Simulation summary

Formula, System, Theory, Remark, Result
H-covered Ge(001)-2×1, "reaction H* + H* → H2(g) (recombinative desorption) at neighbouring atoms of two dimers in one row (Ge-H and Ge-H), surface cell area 2.56 nm²", RPBE//r2SCAN+rVV10, r2SCAN+rVV10 missed its lab check on barriers, "forward reaction barrier, E_a,fwd 1.40 eV; barrier for the back reaction of the adsorbed products 0.10 eV"
Si(110) surface with each topmost Si atom bonded to one H atom, "etch step (*Si)(*SiH)2SiH + HBr(g) → (*Si)(*SiH)SiHBr + *SiH2 (HBr breaking the Si-Si chain bond), 1.25 nm² supercell", HSE06-D3(BJ)//r2SCAN+rVV10 with a ωB97M-V cluster correction, r2SCAN+rVV10 missed its lab check on barriers, intrinsic activation barrier (referenced to the adsorbed reactants) 1.76 eV; transition-state energy minus the sum of the isolated reactant energies 1.61 eV; reverse activation energy 1.66 eV; overall barrier height (largest energy of any state relative to any preceding state) 1.76 eV
methylated amorphous SiO2 with 2.8 Si-CH3/nm² and 1.4 OH/nm² (model of SiOCH), "reaction O-H* + SiMe3(NEt2) → O-SiMe3* + HNEt2 (SiMe3(NEt2) = (diethylamino)trimethylsilane), 1.45 nm² surface unit cell", ωB97M-V//r2SCAN+rVV10, r2SCAN+rVV10 missed its lab check on barriers; one patch of a glass that a learned potential made; the slab may have a lower form, "ΔE‡ (from the adsorbed state) 0.43 eV; transition-state level, with the zero of energy at the separated reactants -0.46 eV"
"NH2/NH-terminated β-Si3N4(0001) (6.0 NH2 nm⁻², 6.0 NH nm⁻²)", "reaction N-H* + N-Hf(NMe2)3* → (N)2Hf(NMe2)2* + HNMe2 (later ligand exchange; following N-H* + Hf(NMe2)4 → N-Hf(NMe2)3* + HNMe2; the grafted Hf is bonded to one NH and one NH2 of the surface), surface cell area 1.50 nm²", ωB97M-V//r2SCAN+rVV10, r2SCAN+rVV10 missed its lab check on barriers, "forward reaction barrier, E_a,fwd 0.73 eV; barrier for the back reaction of the adsorbed products 0.82 eV; overall reaction barrier, maximum energy rise from any state to a subsequent state, including product desorption 0.86 eV"
otherwise H-covered (11-20) surface of 4H-SiC, "reaction H(g) + NH2* → NH* + H2(g) (abstraction by a radical) at a surface Si atom, H on an adjacent C, 1.07 nm² surface cell", ωB97M-V//r2SCAN+rVV10 with a CCSD(T) cluster correction, r2SCAN+rVV10 missed its lab check on barriers, "transition-state energy relative to the adsorbed state 0.69 eV; ΔE‡ measured from the infinitely separated reactants 0.70 eV; barrier for the back reaction of the adsorbed products 0.50 eV; overall reaction barrier, maximum energy rise from any state to a subsequent state, including product desorption 0.70 eV"
Si0.5Ge0.5(100) 2×1 with a single F bonded to each dimer atom, "etch step F(g) → F (on the site's own Ge), with the surface's Ge-F parted (the first reaction of F• near the Ge-Si back bond of (*Si)GeF3; once the site has reacted with 2 F2), site with one Ge atom initially bonded to three F (1.70, 1.74, 1.75 Å) and one Si (2.38 Å), 1.22 nm² surface cell", r2SCAN+rVV10, this method missed its lab check on barriers; another bond may react more easily; no saddle was found; one random arrangement of the alloy; semilocal DFT tends to lower or remove radicals' barriers, energy barrier from the start of the reaction path 0.00 eV
pristine (100) surface of TiN, "reaction IiPr → C9H15N2* + H* (by C-H scission, with the H going to the surface's N; IiPr = 1,3-diisopropylimidazol-2-ylidene), 1.16 nm² surface unit cell", rev-vdW-DF2//r2SCAN+rVV10, r2SCAN+rVV10 missed its lab check on barriers; crowded by its periodic images, "ΔE‡ (from the adsorbed state) 1.12 eV; transition-state level, with the zero of energy at the separated reactants -0.44 eV"
clean ruthenium (0001) surface, "reaction HfCp(OMe)3 → Hf(C5H5)(OMe)2* + OMe* (HfCp(OMe)3 = (cyclopentadienyl)trimethoxohafnium), 1.01 nm² surface unit cell", rev-vdW-DF2//r2SCAN+rVV10, r2SCAN+rVV10 missed its lab check on barriers, "ΔE‡ (from the adsorbed state) 0.52 eV; transition-state level, with the zero of energy at the separated reactants -1.85 eV"
non-crystalline Al2O3 with 7.2 surface OH groups per square nanometer, "reaction C5H15N2Si* + H* → CH4 + C4H12N2Si* at a full inhibitor layer of tris(dimethylamino)(methyl)silane (bound by SiMe(NMe2)3 + H* → SiC5H15N2* + C2H7N; 1.8 per nm²), 1.11 nm² surface unit cell", ωB97M-V//r2SCAN+rVV10, r2SCAN+rVV10 missed its lab check on layers' densities and losses; one patch of a glass that a learned potential made; the slab has a lower form, "activation energy (E_act) 1.75 eV; energy change of reaction, with the products still adsorbed -0.45 eV; overall reaction energy to the desorbed, non-interacting products -0.19 eV; by-product desorption energy 0.26 eV"
amorphous HfO2 with 6.7 F/nm², "ligand transfer F* + Hacac → acac* + HF, which hands acac to a top Hf atom (originally bonded to 5 F and 1 O), surface unit cell of 1.19 nm²", RPBE//r2SCAN+rVV10, "r2SCAN+rVV10 missed its lab check on barriers; a higher saddle may lie on the way; one patch of a glass that a learned potential made; the barrier may be largely the molecule's release from another site; the saddle may be that of another motion; the surface is metastable, as it has a lower form", "ΔE‡ relative to the adsorbed state 0.89 eV; relative energy of the transition state, with the separated reactants as zero 0.32 eV; E_a,rev (from an intermediate) 0.45 eV"